First-principles data

Q: What does MS2 give for a neutral Hᵢ center in Mg₃Zr (P4/mmm) (32-atom supercell, Zr-rich conditions) (remark: doubtful: it includes the strain energy of another functional's geometry)?
A: The E_form is -0.78 eV.

Q: What does r2SCAN give for a neutral V_{Te} center (site 2 of 2) in ScAgTe₂ (P2/m) (32-atom cell, μi = μi(pure element))?
A: The E_form is 2.19 eV.

Task: estimate the HSE06 result for a neutral P vacancy (site 1 of 2) in Ga3PAsSb (P1) (24-atom cell, from the pure elements).
Answer: E_form 3.56 eV

Q: What does r2SCAN give for a neutral V_{Co} center (site 2 of 4) in TaNb₂WCo₈ (P3m1) (36-atom cell, μi = μi(pure element)) (remark: doubtful: the cells may be in different spin or electronic states, so their differences needn't come from the stated change)?
A: The E_form is -0.89 eV.

Task: estimate the GAM result for a neutral Ir_{Ti} center in Ti₂Ir₆B (P4/mmm) (36-atom cell, μi = μi(pure element)) (remark: doubtful: it includes the strain energy of another functional's geometry).
Answer: E_form 4.25 eV

Task: estimate the MS-B86bl result for a neutral V_{Si} center in Ni₆BSi₂ (P31m) (27-atom cell, μi = μi(pure element)) (remark: doubtful: it includes the strain energy of another functional's geometry).
Answer: E_form 3.12 eV

Q: What does r2SCAN give for a neutral Alᵢ center in Y₂ScNiCu₂Al₃ (Amm2) (36-atom cell, μi = μi(pure element))?
A: The E_form is 1.16 eV.

Task: estimate the SevenNet-l3i5 (machine-learned potential) result for a neutral V_{La} center in LaPtInGa₂ (P4/nmm) (30-atom cell, μi = μi(pure element)).
Answer: E_form 2.98 eV

Task: estimate the PBEsol result for a neutral V_{Zr} center (site 1 of 5) in HfZr₁₂Al₃ (P4/mmm) (32-atom cell, μi = μi(pure element)).
Answer: E_form 2.42 eV

Task: estimate the HSE06 result for a neutral V_{Cu} center in AgCuHgGeSe₄ (I4̄) (32-atom cell, μi = μi(pure element)) (remark: doubtful: it includes the strain energy of another functional's geometry).
Answer: E_form 1.22 eV

Q: What does PBEsol give for a neutral Ruᵢ center in Fr₂RuF₆ (P3̄m1) (27-atom cell, μi = μi(pure element))?
A: The E_form is 4.48 eV.

Q: What does r2SCAN+rVV10 give for a neutral V_{Mo} center (site 2 of 3) in Nb₆Mo₅Co (C2/m) (24-atom cell, μi = μi(pure element)) (remark: doubtful: it includes the strain energy of another functional's geometry)?
A: The E_form is 3.15 eV.

Q: What does r2SCAN give for a neutral Si_{Ni} center in TiNiSi₄ (C2/m) (36-atom cell, μi = μi(pure element))?
A: The E_form is 3.60 eV.

Task: estimate the MACE-MPA-0 (machine-learned potential) result for a neutral O interstitial in Y2C electride (R-3m) (36-atom cell, C-rich).
Answer: E_form -6.15 eV

Task: estimate the HSE06 result for a neutral V_{Sr} center (16-fold site) in SrZnGa (Imm2) (24-atom cell, μi = μi(pure element)) (remark: doubtful: it includes the strain energy of another functional's geometry).
Answer: E_form 2.08 eV

Q: What does PBEsol give for a neutral K_{Ag} center in KMgAgSe₂ (Cmme) (30-atom cell, μi = μi(pure element))?
A: The E_form is -1.08 eV.

Task: estimate the HSE06 result for a neutral Zr vacancy in Tl2ZrSe3 (P21/m) (24-atom cell, from the pure elements).
Answer: E_form 7.10 eV

Q: What does HSE06 give for a neutral Fᵢ center in Ge₃PO₄F₃ (P1) (33-atom cell, μi = μi(pure element))?
A: The E_form is -1.80 eV.

Q: What does AM05 give for a neutral V_{K} center (9-fold site) in KAs (P2₁2₁2₁) (32-atom supercell, K-rich conditions) (remark: doubtful: it includes the strain energy of another functional's geometry)?
A: The E_form is 1.60 eV.

Q: What does r2SCAN give for a neutral Al_{Cu} center in CoCuAl₂ (Fm3̄m) (32-atom cell, μi = μi(pure element)) (remark: doubtful)?
A: The E_form is 0.60 eV.

Task: estimate the HSE06 result for a neutral Pt_{Si} center in CaPt₂GeSi (P4/nmm) (30-atom cell, μi = μi(pure element)) (remark: doubtful: it includes the strain energy of another functional's geometry).
Answer: E_form 1.37 eV

Q: What does PET-OMat-S (machine-learned potential) give for a neutral V_{Al} center (site 1 of 3) in Ag₃ZnAl₆ (P3̄m1) (40-atom cell, μi = μi(pure element))?
A: The E_form is 0.70 eV.

Task: estimate the r2SCAN result for a neutral V_{Mg} center in SrMgPdZn (R3m) (32-atom cell, μi = μi(pure element)).
Answer: E_form 1.22 eV

Q: What does rVV10 give for a neutral V_{Te} center in Li₃HTeO₄ (P2₁/m) (36-atom cell, μi = μi(pure element))?
A: The E_form is 7.57 eV.